DFT results

| Formula | Case | Theory | Remark | Result |
|---|---|---|---|---|
| bare W(110) surface | reaction MoCl5 → MoCl5* (between the inhibitors) at a full inhibitor layer of butanethiol (bound by BuSH → C4H9S* + ½ H2; 6.1 per nm²), less one molecule per cell,, 1.48 nm² slab cell, gas phase at 10 Pa | transition-state theory on rev-vdW-DF2//r2SCAN+rVV10 | not checked against measurements; from a constrained structure, not a true saddle; the adsorbed precursor is ionized, so this holds only at about one per cell; the inhibitors move aside, over an unknown barrier; the reference layer relaxed to a lower form; the top may be a constrained point on the way into the layer; with estimated vibrations | log10 of the net rate per site in s⁻¹, ignoring competing reactions (250 °C) 3.9; log10 of the net rate per site in s⁻¹, ignoring competing reactions (400 °C) 4.1; log10 of the net rate per site in s⁻¹, ignoring competing reactions (550 °C) 3.8 |
| a-HfO2 with a surface OH coverage of 6.7 per nm² | reaction Hf(NMe2)4 → HfC8H24N4(H)* (in which the surface's O-H bond parts, with what it took from the surface in brackets; Hf(NMe2)4 = tetrakis(dimethylamido)hafnium) at a full inhibitor layer of benzoic acid (bound by PhCOOH + OH* → C7H5O2* + H2O; 5.0 per nm²), 1.19 nm² slab cell, gas phase at 10 Pa | transition-state theory on HSE06-D3(BJ)//r2SCAN+rVV10 | not checked against measurements; a surface atom is drawn up, over an unknown barrier; from a constrained structure, not a true saddle; one patch of a glass that a learned potential made; with estimated vibrations | Arrhenius activation energy of the reaction from the adsorbed state (250 °C) 4.13 eV; log10 of the rate constant of the reaction from the adsorbed state in s⁻¹ (250 °C) -29.9; log10 of the reaction probability per collision (250 °C) -42.4 |
| clean TiN(100) | HfCl4 adsorbed on a full inhibitor layer of bis(dimethylamino)dimethylsilane (bound by SiMe2(NMe2)2 → SiC4H12N* + C2H6N*; 1.1 per nm²), less one molecule per cell,, A = 1.78 nm² per cell | r2SCAN+rVV10 | - | shortest distance from the molecule's Cl to the surface's Ti 2.62 Å; shortest distance from the molecule's Hf to the surface's N 2.01 Å; height of the precursor's Hf above the undisturbed layer's top heavy atom -0.8 Å; net Bader charge of the adsorbed molecule -0.65 e |
| α-cristobalite SiO2(101) with 4.9 Q³ silanols per nm² | reaction Mo(CO)6 → Mo(CO)5* + CO, A = 1.63 nm² per cell | HSE06-D3(BJ)//r2SCAN+rVV10 | not checked against measurements | reaction energy (from the separated reactants to the adsorbed products) 0.14 eV; reaction energy (from the separated reactants to the separated products) 0.34 eV; desorption energy of the gaseous product 0.20 eV |
| bare Cu(111) | reaction Ru(EtCp)2 → C14H17Ru* + H* (by C-H scission; Ru(EtCp)2 = bis(ethylcyclopentadienyl)ruthenium) at a full inhibitor layer of isopropanol (bound by iPrOH → C3H7O* + ½ H2; 3.4 per nm²), 1.48 nm² cell, gas at 10 Pa | transition-state theory on r2SCAN+rVV10 | not checked against measurements; the inhibitors move aside, over an unknown barrier; with estimated vibrations | Arrhenius activation energy of the reaction from the adsorbed state (250 °C) 1.73 eV; log10 of the prefactor of the reaction from the adsorbed state in s⁻¹ (250 °C) 13.9; log10 of the rate constant of the reaction from the adsorbed state in s⁻¹ (250 °C) -2.8; log10 of the reverse rate constant in s⁻¹ (250 °C) 6.5; log10 of the reaction probability per collision (250 °C) -16.1 |
| a-Al2O3 with a surface OH coverage of 7.2 per nm² | reaction O-H* + MoO2(acac)2 → O-MoO2(acac)* + Hacac (MoO2(acac)2 = bis(acetylacetonato)dioxomolybdenum) at a full inhibitor layer of aniline (bound by aniline + OH* → C6H6N* + H2O; 4.5 per nm²), less one molecule per cell,, A = 1.11 nm² per cell | r2SCAN+rVV10 | not checked against measurements; a higher saddle may lie on the way; one patch of a glass that a learned potential made; the slab has a lower form; the top may be a constrained point on the way into the layer | transition-state energy (relative to the separated reactants) 2.69 eV |
| bare Ru(0001) surface | tetrakis(dimethylamido)hafnium adsorbed on a full inhibitor layer of (diethylamino)trimethylsilane (bound by SiMe3(NEt2) → SiC7H18N* + ½ H2; 1.9 per nm²), less one molecule per cell,, A = 1.57 nm² per cell | transition-state theory on optB88-vdW//r2SCAN+rVV10 | not checked against measurements; the inhibitors move aside, over an unknown barrier; with estimated vibrations | Arrhenius activation energy of molecular desorption (250 °C) 3.13 eV; log10 of the rate constant of molecular desorption in s⁻¹ (150 °C) -13.7; log10 of the rate constant of molecular desorption in s⁻¹ (250 °C) -6.5; log10 of the rate constant of molecular desorption in s⁻¹ (350 °C) -1.7 |
| disordered RuO2/Ru(0001) with 3.8 OH nm⁻², a stand-in for ruthenium's native oxide | reaction O-H* + HfCp(OMe)3 → O-Hf(OMe)3* + CpH (HfCp(OMe)3 = (cyclopentadienyl)trimethoxohafnium), A = 1.57 nm² per cell | RPBE//r2SCAN+rVV10 | not checked against measurements; its electronic state is in doubt; one patch of a glass that a learned potential made; other bonds change too | reaction energy (from the separated reactants to the separated products) 0.97 eV; desorption energy of the gaseous product -0.48 eV |
| amorphous WO3 slab with a surface OH density of 4.1 per nm², modeling the native oxide on tungsten | reaction MoCl5 → MoCl4* + Cl* at a full inhibitor layer of acetic acid (bound by AcOH + OH* → C2H3O2* + H2O; 3.4 per nm²), 1.46 nm² slab cell, gas phase at 10 Pa | transition-state theory on rev-vdW-DF2//r2SCAN+rVV10 | not checked against measurements; one patch of a glass that a learned potential made; the product can fall back, so it assumes a further step that takes 1 s; with estimated vibrations | log10 of the net rate per site in s⁻¹, ignoring competing reactions (250 °C) -3.0; log10 of the net rate per site in s⁻¹, ignoring competing reactions (400 °C) -5.3; log10 of the net rate per site in s⁻¹, ignoring competing reactions (550 °C) -6.8 |
| β-Si3N4(0001) with 6.0 OH and 6.0 NH per nm², carrying the product of O-H* + Mo(C6H6)2 → O-Mo(C6H6)(C6H6·H)* | reaction Mo(C6H6)(C6H6·H)* + H2 → Mo(C6H6·H)(H2)* + C6H6 (with the co-reactant's H-H bond parted), 1.50 nm² slab cell, gas phase at 10 Pa | transition-state theory on HSE06-D3(BJ)//r2SCAN+rVV10 | not checked against measurements; a lower path may exist; a structure isn't fully relaxed; its electronic state is in doubt; the saddle may be that of another motion; the slab has a lower form | log10 of the net rate per site in s⁻¹, ignoring competing reactions (150 °C) -4.9; log10 of the net rate per site in s⁻¹, ignoring competing reactions (250 °C) -3.1; log10 of the net rate per site in s⁻¹, ignoring competing reactions (350 °C) -1.9; log10 of the net rate per site in s⁻¹, ignoring competing reactions (450 °C) -1.0 |
| bare Mo(110) surface | H2 adsorbed on a full inhibitor layer of 2,2,6,6-tetramethyl-3,5-heptanedione (enol) (bound by Hthd → C11H19O2* + ½ H2; 1.3 per nm²), A = 1.54 nm² per cell | r2SCAN+rVV10 | a bond of the adsorbed molecule is much longer than in the gas | shortest distance from the molecule's H to the surface's Mo 1.85 Å; elongation of the molecule's most stretched H-H bond on adsorption 23 %; net Bader charge of the adsorbed molecule -0.24 e |
| Si(110), with one H on each top Si atom | reaction Si-H* + Ru(dmbd)(CO)3 → Si-Ru(CO)3(dmbd·H)* (Ru(dmbd)(CO)3 = tricarbonyl(2,3-dimethylbutadiene)ruthenium), 1.25 nm² cell | rev-vdW-DF2//r2SCAN+rVV10 | not checked against measurements | reaction energy (from the separated reactants to the adsorbed products) 0.47 eV |
| OH-terminated a-MoO3 (4.1 OH/nm²) as a model for molybdenum native oxide | reaction O-H* + Ru(EtCp)2 → O-Ru(EtCp)* + EtCpH (Ru(EtCp)2 = bis(ethylcyclopentadienyl)ruthenium) at a full inhibitor layer of pyridine (bound by pyridine → C5H4N* + H*; 2.0 per nm²), less one molecule per cell,, 1.46 nm² slab cell, gas phase at 10 Pa | transition-state theory on r2SCAN+rVV10 | not checked against measurements; a structure isn't fully relaxed; one patch of a glass that a learned potential made; with estimated vibrations | Arrhenius activation energy of desorption of the gaseous product (250 °C) 1.10 eV; log10 of the prefactor of desorption of the gaseous product in s⁻¹ (250 °C) 18.7; log10 of the rate constant of desorption of the gaseous product in s⁻¹ (250 °C) 8.0 |
| wurtzite CoO(0001) with 5.7 bridging OH per nm² (a model of cobalt's native oxide) | reaction C4H12NOSi* + H* → C4H13NOSi at a full inhibitor layer of bis(dimethylamino)dimethylsilane (bound by SiMe2(NMe2)2 + H* → SiC4H12N* + C2H7N; 2.8 per nm²), 1.40 nm² cell | rev-vdW-DF2//r2SCAN+rVV10 | r2SCAN+rVV10 missed its lab check on layers' densities and losses; this method nearly closes the oxide's gap | reaction energy (to the adsorbed products) 1.08 eV; reaction energy (to the separated products) 1.74 eV; desorption energy of the gaseous product 0.66 eV |